Calculated properties

Calculations on Hg₂PbBi₅ (Cm) ((010) biaxial strain, ε∥ = +2.4%, ε⊥ = 0) with GGA-PBEsol yield a ⟨dNN⟩ of 3.144 Å, a shortest Hg–neighbor distance in the first coordination shell of 3.062 Å and a largest Hg–ligand distance in the first coordination shell of 4.015 Å.